Relaxed structures from a DFT study of Ti on Se's site in free-standing monolayer InSe

They can include metastable forms and reference structures, such as a clean host or a free molecule. Learned potentials proposed many of the starting structures, and made any amorphous part.

A slab (In72Se71Ti, net moment 4 μB), relaxed in r2SCAN+rVV10:
144
Lattice="24.0428 0 0 -12.0214 20.8217 0 0 0 21" pbc="T T F"
Se -9.837 19.565 7.522
Se -0.023 2.42 7.637
Se 9.859 19.594 7.562
Se 3.98 2.337 7.826
Se -7.986 16.161 7.833
Se -3.984 16.176 7.838
Se 4.001 16.185 7.842
Se 8.005 16.177 7.844
Se 12.026 16.191 7.819
Se -5.971 19.656 7.814
Se 5.983 19.669 7.817
Se 8.009 2.319 7.855
Se 12.019 2.318 7.867
Se 16.029 2.323 7.859
Se 20.071 2.37 7.864
Se -1.991 5.723 7.926
Se 1.987 5.754 7.883
Se 6.004 5.782 7.857
Se 10.012 5.788 7.871
Se 14.023 5.789 7.873
Se 18.032 5.792 7.863
Se -3.995 9.228 7.881
Se 0.001 9.238 7.861
Se 4.002 9.237 7.878
Se 8.008 9.252 7.877
Se 12.019 9.254 7.873
Se 16.031 9.253 7.874
Se -5.998 12.701 7.863
Se -1.995 12.704 7.866
Se 2.008 12.709 7.865
Se 6.012 12.712 7.871
Se 10.016 12.72 7.859
Se 14.028 12.718 7.855
Se 0.009 16.184 7.856
Se -1.989 19.662 7.85
Se 2.002 19.666 7.856
In 12.044 20.771 8.35
In 4.01 0.001 9.017
In 20.029 0.028 9.034
In -9.995 17.383 9.026
In 10.017 17.397 9.032
In 8.03 0.003 9.118
In 12.025 0.002 9.136
In 16.023 0.011 9.127
In 5.986 3.465 9.122
In 10.01 3.471 9.14
In 14.026 3.473 9.142
In 18.041 3.479 9.135
In 3.986 6.911 9.145
In 7.999 6.932 9.145
In 12.017 6.938 9.148
In 16.035 6.936 9.148
In -5.994 10.389 9.15
In -1.99 10.389 9.15
In 1.994 10.392 9.146
In 10.013 10.406 9.145
In 14.027 10.406 9.143
In -8 13.858 9.128
In -3.994 13.868 9.13
In 0.006 13.87 9.136
In 4.004 13.877 9.133
In 8.012 13.873 9.138
In 12.024 13.877 9.117
In -5.985 17.346 9.091
In -1.993 17.347 9.123
In 2.007 17.35 9.127
In 5.998 17.36 9.099
In 1.944 3.425 9.184
In -3.99 6.907 9.159
In -0.002 6.93 9.164
In 5.997 10.397 9.154
In -1.942 3.412 9.288
In -11.87 20.615 11.095
In 4.011 0.036 11.819
In 20.036 0.088 11.826
In -10.019 17.374 11.838
In 10.076 17.433 11.837
In 8.015 0.008 11.902
In 12.025 0.002 11.922
In 16.042 0.017 11.913
In 5.954 3.468 11.909
In 9.998 3.469 11.925
In 14.023 3.471 11.928
In 18.051 3.485 11.919
In -0.003 6.908 11.946
In 3.954 6.863 11.927
In 7.991 6.931 11.931
In 12.013 6.94 11.933
In 16.033 6.939 11.934
In 20.066 6.88 11.94
In -5.993 10.392 11.935
In -1.99 10.386 11.936
In 1.996 10.39 11.932
In 5.993 10.398 11.939
In 10.009 10.413 11.931
In 14.026 10.413 11.929
In -8.008 13.879 11.911
In -3.997 13.875 11.915
In 0.008 13.872 11.921
In 4.012 13.886 11.918
In 8.03 13.911 11.921
In 12.022 13.881 11.902
In -5.993 17.357 11.872
In -1.996 17.351 11.909
In 2.015 17.354 11.913
In 6.016 17.379 11.879
In 1.588 3.182 11.994
In -1.622 3.231 12.143
Se -10.132 19.788 13.033
Se 10.215 19.911 12.962
Se 3.921 2.295 13.123
Se 1.962 5.635 13.138
Se -8.03 16.235 13.138
Se 12.031 16.241 13.13
Se 8.078 16.284 13.132
Se -6.047 19.673 13.132
Se 6.068 19.689 13.144
Se 7.979 2.312 13.182
Se 12.01 2.314 13.196
Se 16.034 2.32 13.194
Se 20.058 2.323 13.165
Se -1.981 5.704 13.188
Se 5.992 5.764 13.205
Se 10.005 5.783 13.202
Se 14.019 5.786 13.203
Se 18.027 5.781 13.217
Se -3.995 9.223 13.203
Se 0.007 9.236 13.222
Se 3.993 9.209 13.193
Se 8.009 9.252 13.206
Se 12.017 9.262 13.203
Se 16.027 9.26 13.206
Se -6.009 12.729 13.192
Se -1.999 12.718 13.195
Se 2.016 12.721 13.195
Se 6.027 12.743 13.191
Se 10.026 12.744 13.196
Se 14.022 12.745 13.191
Se -4.012 16.2 13.177
Se 0.009 16.196 13.186
Se 4.036 16.21 13.181
Se -2.01 19.665 13.185
Se 2.02 19.668 13.187
Ti -0.008 1.13 13.478

A slab (In72Se71Ti, charge +1, net moment 3 μB), relaxed in r2SCAN+rVV10:
144
Lattice="24.0428 0 0 -12.0214 20.8217 0 0 0 21" pbc="T T F"
Se 0.001 2.432 7.513
Se -9.854 19.582 7.509
Se 9.858 19.583 7.511
Se 3.993 2.348 7.796
Se 20.053 2.349 7.794
Se 6.016 5.79 7.847
Se 18.03 5.791 7.847
Se 0.001 9.258 7.826
Se -7.99 16.169 7.827
Se -3.987 16.182 7.83
Se 0.002 16.19 7.85
Se 3.99 16.182 7.83
Se 7.994 16.169 7.827
Se 12.023 16.175 7.792
Se -5.965 19.659 7.787
Se -1.992 19.667 7.847
Se 1.995 19.667 7.847
Se 5.968 19.659 7.786
Se 8.013 2.326 7.856
Se 12.023 2.323 7.874
Se 16.032 2.326 7.856
Se -1.993 5.758 7.854
Se 1.996 5.761 7.854
Se 10.02 5.789 7.878
Se 14.026 5.789 7.877
Se -3.999 9.242 7.864
Se 4.003 9.242 7.865
Se 8.012 9.252 7.876
Se 12.023 9.252 7.879
Se 16.034 9.253 7.876
Se -6.003 12.709 7.862
Se -2 12.717 7.854
Se 2.003 12.716 7.855
Se 6.007 12.71 7.862
Se 10.016 12.714 7.853
Se 14.03 12.714 7.853
In 12.024 20.802 8.266
In 4.025 0.008 8.975
In 20.019 0.01 8.974
In -10.008 17.382 8.982
In 10.011 17.382 8.983
In 8.03 0.007 9.111
In 12.023 0.005 9.137
In 16.016 0.007 9.111
In -1.938 3.421 9.1
In 1.939 3.422 9.095
In 5.996 3.478 9.11
In 10.017 3.476 9.148
In 14.03 3.476 9.148
In 18.05 3.478 9.109
In -3.994 6.921 9.124
In 3.998 6.922 9.124
In 8.01 6.937 9.148
In 16.036 6.937 9.148
In 0.001 6.954 9.111
In -5.996 10.397 9.148
In -1.99 10.401 9.129
In 1.993 10.401 9.129
In 5.999 10.397 9.148
In 10.016 10.402 9.148
In 14.03 10.403 9.148
In -8.005 13.861 9.126
In -3.997 13.876 9.126
In 0.002 13.877 9.129
In 4 13.876 9.126
In 8.008 13.861 9.127
In 12.023 13.863 9.109
In -5.982 17.355 9.079
In -1.997 17.352 9.121
In 2 17.352 9.121
In 5.985 17.354 9.08
In 12.023 6.938 9.158
In 12.025 20.578 11.029
In 4.032 0.061 11.769
In 20.014 0.063 11.769
In 10.063 17.379 11.792
In 13.983 17.379 11.791
In 8.009 0.015 11.896
In 12.023 0.005 11.923
In 16.038 0.015 11.896
In -1.602 3.221 11.909
In 1.608 3.226 11.905
In 5.95 3.49 11.899
In 10.002 3.473 11.936
In 14.045 3.473 11.935
In 18.097 3.49 11.897
In -3.963 6.87 11.905
In 0.001 6.928 11.89
In 3.967 6.87 11.906
In 8.001 6.935 11.936
In 12.023 6.938 11.944
In 16.045 6.936 11.935
In -5.989 10.394 11.935
In -1.989 10.394 11.916
In 1.992 10.393 11.916
In 5.993 10.395 11.936
In 10.014 10.409 11.935
In 14.032 10.409 11.935
In -8.02 13.893 11.911
In -4.003 13.885 11.911
In 0.002 13.878 11.915
In 4.006 13.885 11.911
In 8.023 13.894 11.911
In 12.023 13.868 11.896
In -6 17.374 11.86
In -2.005 17.357 11.908
In 2.008 17.357 11.908
In 6.004 17.374 11.86
Se -10.192 19.893 12.952
Se 10.197 19.896 12.95
Se 3.863 2.31 13.088
Se 20.182 2.312 13.088
Se -1.942 5.62 13.091
Se 1.946 5.621 13.092
Se -8.07 16.283 13.111
Se 8.073 16.284 13.112
Se 12.023 16.25 13.118
Se -6.074 19.693 13.125
Se 6.078 19.693 13.125
Se 7.958 2.319 13.177
Se 12.023 2.317 13.199
Se 16.089 2.319 13.176
Se 5.986 5.772 13.206
Se 10.009 5.784 13.213
Se 14.037 5.784 13.213
Se 18.06 5.772 13.204
Se -3.978 9.202 13.182
Se 0.001 9.223 13.202
Se 3.982 9.202 13.182
Se 8.008 9.255 13.209
Se 12.023 9.263 13.211
Se 16.038 9.255 13.209
Se -6.016 12.739 13.188
Se -2.006 12.718 13.186
Se 2.009 12.718 13.187
Se 6.02 12.74 13.188
Se 10.025 12.749 13.195
Se 14.021 12.749 13.195
Se -4.031 16.213 13.174
Se 0.002 16.201 13.184
Se 4.034 16.213 13.174
Se -2.021 19.674 13.184
Se 2.025 19.674 13.184
Ti 0.005 1.038 13.491

A slab (In72Se71Ti, charge +1, net moment 1 μB), relaxed in r2SCAN+rVV10:
144
Lattice="24.0428 0 0 -12.0214 20.8217 0 0 0 21" pbc="T T F"
Se 0.012 2.423 7.53
Se -9.833 19.565 7.509
Se 9.835 19.56 7.497
Se 8.016 2.327 7.924
Se 12.026 2.322 7.949
Se 16.035 2.326 7.928
Se 20.06 2.343 7.881
Se 3.986 2.355 7.878
Se -1.988 5.754 7.943
Se 6.016 5.792 7.92
Se 18.034 5.787 7.925
Se -3.997 9.235 7.947
Se 3.998 9.232 7.946
Se 0.002 9.252 7.907
Se -6.001 12.705 7.937
Se -2 12.711 7.932
Se 2 12.71 7.932
Se 6 12.702 7.933
Se 10.015 12.71 7.916
Se 14.032 12.712 7.92
Se -7.984 16.161 7.888
Se -3.984 16.179 7.899
Se 0 16.187 7.925
Se 3.982 16.176 7.896
Se 7.981 16.156 7.884
Se 12.025 16.176 7.853
Se -5.963 19.659 7.855
Se -1.991 19.666 7.92
Se 1.995 19.665 7.92
Se 5.969 19.657 7.865
Se 1.993 5.741 7.958
Se 10.022 5.79 7.952
Se 14.03 5.789 7.954
Se 8.012 9.252 7.951
Se 12.025 9.252 7.952
Se 16.036 9.251 7.954
In 12.02 20.753 8.256
In -10 17.398 9.023
In 10 17.393 9.013
In -8.015 20.817 9.018
In 8.029 20.805 9.023
In -1.898 3.397 9.142
In 5.979 17.343 9.145
In -5.981 17.351 9.144
In 8.029 0.008 9.18
In 12.023 0.002 9.211
In 16.015 0.007 9.183
In 1.909 3.388 9.179
In 6 3.479 9.181
In 10.017 3.476 9.22
In 14.033 3.475 9.223
In 18.051 3.475 9.186
In -3.994 6.915 9.208
In 4.001 6.913 9.208
In 8.011 6.937 9.223
In 12.025 6.939 9.232
In 16.039 6.936 9.226
In 0.004 6.953 9.2
In -5.994 10.395 9.226
In -1.988 10.398 9.21
In 1.992 10.397 9.211
In 5.996 10.392 9.224
In 10.017 10.404 9.219
In 14.031 10.405 9.221
In -3.997 13.876 9.201
In 0 13.874 9.206
In 3.998 13.873 9.199
In 8.006 13.853 9.191
In 12.022 13.864 9.169
In 16.038 13.861 9.196
In 1.999 17.349 9.195
In -1.998 17.35 9.194
In -0.053 0.123 10.994
In 20.036 0.044 11.827
In 4.01 0.068 11.817
In 10.058 17.402 11.821
In 13.974 17.422 11.831
In -6.008 17.377 11.924
In 6.003 17.367 11.924
In 8.001 0.018 11.965
In 12.021 0.004 11.997
In 16.037 0.017 11.967
In -1.596 3.22 11.968
In 1.597 3.208 12.014
In 5.961 3.499 11.967
In 10.005 3.474 12.008
In 14.048 3.474 12.011
In 18.094 3.492 11.973
In -3.963 6.87 11.988
In 0.004 6.929 11.976
In 3.971 6.868 11.989
In 8.005 6.94 12.01
In 12.026 6.942 12.017
In 16.046 6.939 12.013
In -5.99 10.4 12.013
In -1.989 10.395 11.998
In 1.991 10.392 11.998
In 5.992 10.396 12.011
In 10.017 10.418 12.007
In 14.032 10.419 12.009
In -8.027 13.908 11.98
In -4.007 13.89 11.986
In -0.001 13.878 11.992
In 4.005 13.886 11.985
In 8.024 13.896 11.975
In 12.022 13.882 11.955
In -2.01 17.358 11.981
In 2.008 17.356 11.982
Se -10.231 19.932 13.016
Se 3.878 2.313 13.145
Se 20.193 2.301 13.139
Se 10.183 19.867 13.079
Se 7.961 2.32 13.249
Se -1.94 5.61 13.169
Se 1.947 5.618 13.174
Se -4.04 16.22 13.246
Se 4.034 16.214 13.248
Se -8.09 16.306 13.167
Se 8.083 16.29 13.161
Se 12.018 16.28 13.152
Se -6.096 19.701 13.178
Se 6.086 19.693 13.179
Se 12.026 2.317 13.272
Se 16.092 2.317 13.254
Se 5.995 5.774 13.285
Se 10.013 5.786 13.285
Se 14.038 5.785 13.288
Se 18.059 5.77 13.285
Se -3.98 9.203 13.262
Se 0 9.225 13.288
Se 3.983 9.202 13.262
Se 8.012 9.261 13.282
Se 12.024 9.268 13.283
Se 16.036 9.26 13.284
Se -6.025 12.749 13.259
Se -2.01 12.722 13.264
Se 2.009 12.72 13.263
Se 6.023 12.744 13.258
Se 10.029 12.76 13.262
Se 14.015 12.762 13.264
Se -0.002 16.204 13.257
Se -2.029 19.676 13.255
Se 2.025 19.674 13.257
Ti -0.064 0.881 13.503

A slab (In72Se71Ti, charge +2, net moment 2 μB), relaxed in HSE06:
144
Lattice="24.2335 0 0 -12.1167 20.9868 0 0 0 21" pbc="T T F"
Se 0.003 2.33 7.317
Se 4.045 2.33 7.512
Se 20.123 2.322 7.511
Se 2.01 5.844 7.527
Se -2.047 5.896 7.512
Se -10.093 19.816 7.514
Se -6.006 19.79 7.533
Se 10.08 19.821 7.525
Se 8.103 2.321 7.577
Se 12.112 2.332 7.601
Se 16.131 2.333 7.584
Se 10.088 5.836 7.614
Se 14.113 5.838 7.603
Se 6.06 5.852 7.576
Se 18.138 5.851 7.564
Se -4.052 9.348 7.584
Se 4.039 9.323 7.613
Se 8.071 9.333 7.625
Se 12.102 9.336 7.62
Se 16.137 9.343 7.603
Se -0.001 9.351 7.563
Se -6.06 12.829 7.601
Se -2.013 12.826 7.596
Se 2.029 12.825 7.603
Se 6.064 12.822 7.628
Se 10.089 12.827 7.624
Se 14.126 12.831 7.614
Se -8.055 16.306 7.577
Se -4.017 16.309 7.592
Se 0.014 16.315 7.6
Se 4.044 16.315 7.602
Se 8.082 16.325 7.612
Se 12.098 16.31 7.576
Se -1.996 19.809 7.592
Se 2.022 19.815 7.596
Se 6.038 19.81 7.563
In -1.999 3.486 8.511
In -0.018 0.05 8.677
In 1.967 3.487 8.678
In 6.066 3.501 8.735
In 14.138 17.479 8.735
In -8.038 20.965 8.689
In 16.152 -0.001 8.839
In 18.133 3.526 8.809
In -0.005 7.023 8.782
In 4.022 6.987 8.83
In 16.125 7.013 8.849
In 20.148 7.018 8.809
In -2.02 10.497 8.84
In -6.031 17.471 8.825
In 10.097 17.508 8.829
In -4.009 20.972 8.825
In 8.053 20.977 8.782
In 12.131 -0.001 8.854
In 10.11 3.506 8.857
In 14.123 3.508 8.854
In 8.079 7.006 8.867
In 12.106 7.007 8.871
In 2.014 10.499 8.851
In 6.052 10.494 8.881
In 10.089 10.498 8.883
In 14.121 10.497 8.871
In 18.16 10.5 8.854
In -4.03 13.98 8.854
In 0.009 13.986 8.858
In 4.039 13.991 8.87
In 8.074 13.996 8.881
In 12.108 13.984 8.867
In 16.156 13.976 8.857
In -1.998 17.477 8.852
In 2.028 17.484 8.858
In 6.051 17.49 8.851
In 21.921 3.668 11.324
In 0.046 0.365 11.465
In 1.723 3.277 11.467
In 6.22 3.595 11.534
In 14.134 17.297 11.535
In -7.935 20.905 11.481
In 16.172 0 11.641
In 20.201 0.023 11.578
In 18.115 3.539 11.615
In 3.981 6.911 11.631
In -0.017 6.981 11.579
In 20.129 7.027 11.616
In -2.012 10.479 11.641
In -6.025 17.457 11.627
In 10.143 17.582 11.63
In -3.995 20.973 11.627
In 10.123 3.506 11.662
In 14.129 3.509 11.656
In 8.078 7.014 11.672
In 12.105 7.007 11.673
In 16.121 7.015 11.652
In 2.012 10.474 11.651
In 6.036 10.476 11.683
In 10.086 10.5 11.685
In 14.12 10.498 11.673
In 18.162 10.494 11.656
In -4.024 13.972 11.654
In 0.014 13.979 11.659
In 4.042 13.99 11.67
In 8.082 14.019 11.683
In 12.1 13.982 11.672
In 16.162 13.965 11.662
In -1.995 17.475 11.653
In 2.038 17.484 11.659
In 6.072 17.506 11.651
In 0.025 20.983 11.654
Se 3.989 2.303 12.758
Se 20.237 2.377 12.817
Se 1.914 5.604 12.779
Se -2.038 5.772 12.817
Se -10.096 19.877 12.757
Se 10.242 20.025 12.778
Se 8.06 2.321 12.894
Se 12.121 2.327 12.919
Se 16.166 2.336 12.901
Se 6.026 5.803 12.91
Se 10.081 5.827 12.926
Se 14.125 5.833 12.921
Se 18.155 5.841 12.9
Se 4.002 9.243 12.896
Se -4.038 9.317 12.901
Se -0.005 9.266 12.891
Se 8.063 9.324 12.942
Se 12.106 9.333 12.936
Se 16.147 9.335 12.92
Se -6.052 12.824 12.919
Se -2.009 12.801 12.909
Se 2.025 12.799 12.917
Se 6.062 12.824 12.926
Se 10.093 12.84 12.942
Se 14.131 12.841 12.926
Se -8.076 16.342 12.896
Se -4.028 16.313 12.905
Se 0.016 16.314 12.914
Se 4.065 16.332 12.916
Se 8.133 16.398 12.895
Se 12.124 16.364 12.911
Se -6.037 19.808 12.889
Se -2.006 19.817 12.905
Se 2.046 19.824 12.909
Se 6.111 19.856 12.89
Ti 1.863 1.255 13.683

A slab (In72Se71Ti, charge +1, net moment 3 μB), relaxed in HSE06:
144
Lattice="24.2335 0 0 -12.1167 20.9868 0 0 0 21" pbc="T T F"
Se 0 2.438 7.505
Se -9.944 19.738 7.52
Se 9.944 19.738 7.518
Se 4.022 2.366 7.799
Se 20.211 2.366 7.797
Se -2.009 5.811 7.848
Se 2.009 5.812 7.849
Se 0 9.336 7.828
Se -8.059 16.299 7.832
Se -4.023 16.314 7.832
Se 0 16.323 7.85
Se 4.023 16.314 7.831
Se 8.059 16.299 7.831
Se 12.117 16.299 7.796
Se -6.019 19.817 7.79
Se -2.011 19.826 7.848
Se 2.011 19.826 7.847
Se 6.019 19.816 7.788
Se 8.073 2.346 7.86
Se 12.117 2.342 7.875
Se 16.16 2.346 7.858
Se 6.059 5.836 7.852
Se 10.097 5.834 7.879
Se 14.137 5.834 7.879
Se 18.174 5.836 7.851
Se -4.033 9.317 7.865
Se 4.033 9.317 7.865
Se 8.074 9.324 7.877
Se 12.117 9.323 7.879
Se 16.16 9.324 7.876
Se -6.053 12.813 7.862
Se -2.018 12.822 7.853
Se 2.018 12.822 7.853
Se 6.054 12.813 7.862
Se 10.093 12.813 7.855
Se 14.14 12.813 7.855
In 12.116 20.966 8.26
In 4.055 0.009 8.958
In 20.179 0.009 8.956
In -10.092 17.516 8.967
In 10.092 17.516 8.966
In 8.09 0.007 9.092
In 12.117 0.005 9.115
In 16.143 0.007 9.09
In -1.95 3.454 9.063
In 1.949 3.454 9.064
In 6.041 3.506 9.094
In 10.094 3.503 9.128
In 14.14 3.503 9.128
In 18.192 3.506 9.092
In -4.025 6.979 9.103
In 0 7.012 9.089
In 4.026 6.979 9.104
In 8.071 6.992 9.128
In 12.117 6.992 9.136
In 16.162 6.992 9.127
In -6.046 10.481 9.125
In -2.008 10.489 9.107
In 2.009 10.489 9.107
In 6.046 10.482 9.126
In 10.094 10.482 9.127
In 14.14 10.482 9.126
In -4.031 13.989 9.105
In 0 13.99 9.106
In 4.031 13.989 9.104
In 8.071 13.971 9.106
In 12.117 13.968 9.09
In 16.163 13.971 9.107
In -6.033 17.493 9.062
In -2.015 17.492 9.1
In 2.015 17.492 9.099
In 6.033 17.493 9.061
In 12.118 20.732 11.033
In 4.045 0.063 11.766
In 20.189 0.064 11.764
In 10.142 17.508 11.791
In 14.092 17.508 11.792
In 8.065 0.016 11.891
In 12.117 0.007 11.915
In 16.169 0.016 11.89
In -1.621 3.281 11.888
In 1.622 3.281 11.889
In 5.988 3.515 11.897
In 10.078 3.5 11.93
In 14.156 3.5 11.929
In 18.246 3.515 11.895
In -3.994 6.93 11.899
In 3.994 6.93 11.901
In 0 6.988 11.883
In 8.061 6.988 11.93
In 12.117 6.991 11.937
In 16.173 6.988 11.929
In -6.04 10.478 11.926
In -2.008 10.482 11.908
In 2.009 10.481 11.908
In 6.04 10.477 11.927
In 10.092 10.488 11.928
In 14.142 10.488 11.928
In -8.085 14 11.905
In -4.038 13.999 11.904
In 0 13.992 11.907
In 4.038 13.998 11.904
In 8.085 14 11.905
In 12.117 13.973 11.891
In -6.056 17.516 11.857
In -2.024 17.499 11.901
In 2.024 17.499 11.9
In 6.056 17.516 11.856
Se -10.279 20.044 12.929
Se 10.279 20.044 12.928
Se 3.875 2.332 13.058
Se 16.218 2.338 13.149
Se 20.359 2.332 13.056
Se -1.956 5.679 13.071
Se 1.956 5.679 13.072
Se -4.066 16.345 13.145
Se 4.067 16.346 13.144
Se -8.134 16.406 13.088
Se 8.135 16.406 13.087
Se 12.117 16.372 13.098
Se -6.132 19.855 13.096
Se 6.133 19.855 13.094
Se 8.016 2.338 13.15
Se 12.117 2.336 13.171
Se 6.027 5.817 13.177
Se 10.086 5.829 13.185
Se 14.148 5.829 13.185
Se 18.206 5.817 13.176
Se -4.012 9.28 13.153
Se 0 9.304 13.17
Se 4.013 9.28 13.153
Se 8.069 9.326 13.18
Se 12.117 9.333 13.183
Se 16.165 9.326 13.18
Se -6.065 12.84 13.16
Se -2.024 12.824 13.157
Se 2.024 12.824 13.157
Se 6.065 12.84 13.16
Se 10.102 12.845 13.167
Se 14.132 12.845 13.168
Se 0 16.334 13.152
Se -2.04 19.833 13.155
Se 2.041 19.833 13.154
Ti 0 1.053 13.495

A slab (In72Se71Ti, charge +1, net moment 1 μB), relaxed in HSE06:
144
Lattice="24.2335 0 0 -12.1167 20.9868 0 0 0 21" pbc="T T F"
Se 0.029 2.416 7.461
Se -9.93 19.719 7.494
Se 9.917 19.692 7.459
Se 20.245 2.338 7.844
Se 4.03 2.371 7.814
Se 8.035 16.269 7.821
Se 12.129 16.277 7.795
Se -6.027 19.825 7.826
Se 6.026 19.816 7.836
Se 8.083 2.349 7.898
Se 12.138 2.343 7.931
Se 16.194 2.347 7.928
Se -1.996 5.829 7.864
Se 2.012 5.817 7.875
Se 6.068 5.836 7.875
Se 10.113 5.827 7.919
Se 14.159 5.822 7.933
Se 18.198 5.81 7.918
Se -4.028 9.319 7.903
Se 0 9.349 7.856
Se 4.031 9.319 7.882
Se 8.081 9.314 7.898
Se 12.133 9.306 7.912
Se 16.178 9.303 7.923
Se -6.053 12.812 7.901
Se -2.024 12.833 7.889
Se 2.011 12.83 7.88
Se 6.043 12.8 7.872
Se 10.098 12.792 7.862
Se 14.155 12.792 7.878
Se -8.061 16.295 7.861
Se -4.031 16.324 7.868
Se -0.008 16.333 7.887
Se 4.012 16.315 7.856
Se -2.014 19.835 7.892
Se 2.012 19.831 7.889
In 12.104 20.907 8.22
In 10.082 17.487 8.932
In 4.025 0.009 8.967
In -1.885 3.448 9.027
In -10.1 17.525 8.978
In 8.112 20.951 8.98
In 8.08 0.012 9.131
In 16.149 -0.002 9.138
In 1.938 3.439 9.06
In 6.043 3.508 9.119
In -4.005 6.982 9.145
In 0.009 7.025 9.115
In 4.034 6.982 9.123
In -2.007 10.5 9.14
In 2.013 10.497 9.131
In 6.049 10.474 9.141
In 10.104 10.47 9.147
In 8.07 13.949 9.109
In -4.037 14 9.142
In -0.004 13.999 9.14
In 4.032 13.988 9.125
In 12.122 13.95 9.096
In 16.16 13.972 9.14
In -6.046 17.499 9.095
In -2.024 17.499 9.139
In 2.012 17.494 9.135
In 6.035 17.477 9.08
In 12.117 0.003 9.163
In 10.104 3.5 9.173
In 14.163 3.496 9.189
In 18.245 3.479 9.157
In 8.081 6.986 9.156
In 12.133 6.982 9.18
In 16.184 6.976 9.184
In -6.039 10.483 9.167
In 14.153 10.469 9.161
In 24.013 0.107 10.96
In 20.221 0.003 11.804
In 3.967 0.105 11.778
In 10.131 17.436 11.752
In 14.038 17.552 11.801
In 8.03 0.026 11.93
In 16.166 0.009 11.934
In -1.505 3.356 11.85
In 1.624 3.384 11.914
In 5.977 3.528 11.922
In -3.972 6.952 11.94
In 0.009 7.037 11.91
In 4.016 6.966 11.918
In -2.01 10.51 11.941
In 2.015 10.504 11.932
In 6.048 10.48 11.942
In 10.102 10.476 11.948
In 12.124 13.947 11.896
In -4.053 14.022 11.942
In -0.006 14.009 11.94
In 4.04 14.002 11.925
In 8.081 13.973 11.906
In 16.133 14.021 11.939
In -6.092 17.537 11.889
In -2.043 17.511 11.94
In 2.018 17.503 11.936
In 6.057 17.497 11.874
In 12.106 0.007 11.963
In 10.084 3.498 11.975
In 14.187 3.493 11.991
In 18.327 3.491 11.967
In 8.073 6.987 11.957
In 12.134 6.981 11.981
In 16.199 6.972 11.986
In -6.038 10.493 11.968
In 14.156 10.475 11.963
Se -10.437 20.132 12.86
Se 10.182 19.839 13.046
Se 20.537 2.287 13.073
Se 3.837 2.372 13.075
Se -1.93 5.709 13.105
Se 1.975 5.752 13.111
Se 12.103 16.342 13.093
Se -8.18 16.438 13.105
Se 8.128 16.365 13.086
Se 6.129 19.841 13.119
Se -6.202 19.888 13.11
Se 8.002 2.35 13.184
Se 12.13 2.336 13.217
Se 16.27 2.329 13.2
Se 6.032 5.829 13.202
Se 10.094 5.829 13.224
Se 14.167 5.824 13.24
Se 18.251 5.802 13.227
Se -4.006 9.3 13.194
Se 0.004 9.342 13.202
Se 4.02 9.304 13.18
Se 8.073 9.326 13.201
Se 12.125 9.327 13.215
Se 16.181 9.318 13.223
Se -2.033 12.849 13.192
Se 2.023 12.842 13.184
Se 6.063 12.834 13.177
Se 10.103 12.833 13.177
Se 14.131 12.834 13.195
Se -6.078 12.859 13.195
Se -0.012 16.348 13.188
Se 4.063 16.345 13.17
Se -4.095 16.371 13.179
Se -2.068 19.846 13.194
Se 2.034 19.834 13.2
Ti -0.303 0.767 13.541
